DFT results

formula	symmetry	system	theory	site-averaged yttrium 3d5/2 XPS binding energy calculated with a core hole [eV]	span of 3d5/2 XPS binding energies over all yttrium sites [eV]
Y<sub>5</sub>Co<sub>2</sub>B<sub>6</sub>	R-3m	element: Y	r²SCAN, with a core hole	155.45	0.32